Calculated properties

r2SCAN gives BaMg4Au2 (space group P42/mnm, No. 136) a plasma energy ħω_p of 4.11 eV, a root mean square (RMS) electron velocity on the Fermi surface of 5.90 ×10⁵ m/s, a product of resistivity and mean free path of 19.2 ×10⁻¹⁶ Ω m², a smallest intraband plasma frequency of 3.51 eV, a Drude plasma energy (maximum over directions) of 5.09 eV and a ρλ product along the best axis of 14.5 ×10⁻¹⁶ Ω m².

r²SCAN+rVV10 predicts that Sm2SeCl4 (space group C2/c, No. 15) has an E_f of -2.6 eV/atom.

r2SCAN predicts that Sr4PbCeO8 (space group P2/m) has an E_f of -2.8 eV/atom.

r2SCAN predicts that Rb3CdB5O10 (space group P21/c) has a shear modulus of 9.3 GPa, a Young's modulus of 25.4 GPa, a negative ratio of transverse to axial strain of 0.37, a mass per unit volume of 3.38 g/cm³, a hydrostatic bulk modulus of 30.6 GPa and a Ranganathan–Ostoja-Starzewski anisotropy index of 3.7.

r2SCAN predicts that TiAu9 (space group C2/m, No. 12) has a DOS at the Fermi level (SOC included) of 0.43 per eV per atom.

r2SCAN gives Sc5NbGa6 (space group C2/m, No. 12) an elastic constant C44 of 73.5 GPa, an elastic constant C55 of 35.1 GPa, an elastic constant C66 of 63.4 GPa, an elastic constant C15 of 24.6 GPa, an elastic constant C25 of 4.9 GPa and an elastic constant C35 of -18.5 GPa.

r2SCAN gives LaYSn6 (space group P4/mmm) a ρ × λ (worst axis) of 11.2 ×10⁻¹⁶ Ω m².

r2SCAN predicts that K2ZnCl4 (space group Pna21, No. 33) has a r2SCAN Eg w/o SOC of 5.21 eV.

r²SCAN+rVV10 gives C14H12N4PbS2 (space group Pc, No. 7) a ΔE(VB1–VB2) of 0.00 eV.

HSE06 predicts that ZrSe2 (space group R-3m, No. 166) has a calculated electronic band gap of 0.9 eV. In experiments on ZrSe2 (P-3m1), the optical gap is 1.2 eV (nominal composition, actually Se-deficient, optical measurements).

r2SCAN gives VMo4Si3 (space group I4/mcm, No. 140) an imaginary part of the interband dielectric function at 3 eV of 21 and an imaginary part of the interband dielectric function at 5 eV of 11.

r2SCAN gives LaMn2Si2B (space group P4/mmm, No. 123) a mean atomic volume of 16 Å³ per atom.

r2SCAN gives NiRuP (space group F-43m, No. 216) a mean atomic volume of 13 Å³ per atom.

r²SCAN+rVV10 predicts that C10H11ClO4S (space group P21, No. 4) has a S 3p orbital occupancy per atom of 1.4, a DOS-weighted average of E − E_VBM over occupied S 3p states of -6.77 eV, a Cl 3p orbital occupancy per atom of 5.1 and a DOS-weighted average of E − E_VBM over occupied Cl 3p states of -2.18 eV.

r2SCAN predicts that CaMn6As4 (space group P-6m2) has an E_f of -0.5 eV/atom.

r2SCAN predicts that Nb4Ni2N (space group Fd-3m, No. 227) has an imaginary part of the interband dielectric function at 0.5 eV of 72, an imaginary part of the interband dielectric function at 0.75 eV of 61, an imaginary part of the interband dielectric function at 1 eV of 50, an imaginary part of the interband dielectric function at 1.25 eV of 39, an imaginary part of the interband dielectric function at 1.5 eV of 32 and an imaginary part of the interband dielectric function at 2 eV of 25.

HSE06 gives Fr2PbF6 (space group P-3m1, No. 164) a calculated smallest valence-to-conduction band separation at the same k-point of 5.61 eV, a calculated band gap with SOC of 5.21 eV and a calculated spin-orbit-corrected direct band-gap energy of 5.21 eV.

r²SCAN+rVV10 predicts that Tl2PbZrSe4 (space group C2/c, No. 15) has a ΔE(VB1–VB2) of 0.84 eV.

r2SCAN gives Mg8Pt2Cu (space group C2/m, No. 12) an ε′(633 nm) of -19 and an imaginary part of the dielectric function at 633 nm of 14.

r2SCAN predicts that VNi2Rh6 (space group C2/m) has an elastic constant C44 of 167 GPa, an elastic constant C55 of 110 GPa, an elastic constant C66 of 166 GPa, an elastic constant C15 of 35.6 GPa, an elastic constant C25 of -1.7 GPa and an elastic constant C35 of -38.5 GPa.

r2SCAN predicts that Zn3NF3 (space group Pm-3m, No. 221) has a bulk modulus K of 144 GPa.

HSE06 gives benitoite-type KCaP3O9 a calculated electronic band gap of 7.0 eV.

r2SCAN predicts that Ca3GaN3 (space group Cmce, No. 64) has a mean Bader charge on calcium atoms of 1.42 e, a mean Bader charge on gallium atoms of 1.39 e and a mean Bader charge on nitrogen atoms of -1.89 e.

r2SCAN predicts that Zr4Ga2S (space group C2/m, No. 12) has a calculated electronic band gap of 0.0 eV.

r²SCAN+U shifted to the HSE06 gap gives MnTiSnO6 (space group P42nm, No. 102) a calculated E_onset − Eg of 0.70 eV, an E_onset (direct absorption, α = 10/μm) of 3.67 eV, a direct-transition absorption coefficient α(589 nm) of 0.00 per μm and an ideal PCE at 0.5 μm absorber thickness (direct transitions only) of 2.6 %.

r2SCAN gives the 119Sn nuclear gamma resonance (NGR) spectrum of In6GaSn2 (space group C2/m, No. 12) a Sn isomer shift δ (vs. CaSnO3 or SnO2) of 2.71 mm/s, a quadrupolar splitting for Sn of -0.49 mm/s, a principal component of the electric field gradient at the tin site of 5.96 ×10²¹ V/m² and a ηQ(Sn) of 0.01.

r2SCAN gives DyCoSn (space group Pnma) (remark: metallic, and in good metals electrons carry most of the heat) a ratio of bulk modulus to shear modulus of 1.57, a longitudinal wave speed cL of 4.01 km s⁻¹, a transverse wave speed cT of 2.36 km s⁻¹, a Debye velocity of 2.61 km s⁻¹, a Debye temperature (ΘD) of 282 K and an amorphous limit of the lattice thermal conductivity of 0.64 W/m·K.

r2SCAN predicts that YFe6Ga6 (space group Immm) has a bulk modulus K of 127 GPa.

r2SCAN gives MgPd2Sb2 (space group Pmmn, No. 59) a principal component of the electric field gradient at the magnesium site of 0.58 ×10²¹ V/m², a ηQ(Mg) of 0.16, a magnitude of CQ(Mg) of 2.79 MHz and a highest zero-field quadrupole resonance frequency of the Mg nuclei of 0.834 MHz.

r2SCAN gives LaRuGeSi (space group P21/m, No. 11) (remark: metallic, and in good metals electrons carry most of the heat) a ratio of bulk modulus to shear modulus of 2.01, a longitudinal wave speed cL of 5.25 km s⁻¹, a transverse wave speed cT of 2.87 km s⁻¹, a Debye velocity of 3.20 km s⁻¹, a Debye temperature (ΘD) of 353 K and an amorphous limit of the lattice thermal conductivity of 0.84 W/m·K.

r2SCAN gives MgFe6P4 (space group P-6m2, No. 187) an imaginary part of the interband dielectric function at 3 eV of 14 and an imaginary part of the interband dielectric function at 5 eV of 8.7.

r2SCAN predicts that Sr2Pd2Al3 (space group C2/m, No. 12) has a Pd 4d orbital occupancy per atom of 9.4, a centroid of the occupied Pd 4d PDOS (EF = 0) of -3.58 eV, an Al 3p orbital occupancy per atom of 2.5 and a centroid of the occupied Al 3p PDOS (EF = 0) of -2.56 eV.